Simulation summary

| crystal | space group | method | remark | excess enthalpy over a mechanical mixture of P-3m1 Ba3ZrTi2O9 and P-3m1 Sr3ZrTi2O9 [meV per atom] |
|---|---|---|---|---|
| BaSr2ZrTi2O9 | No. 164 | GGA-PBE | doubtful: it includes the strain energy of another functional's geometry | 4.637 |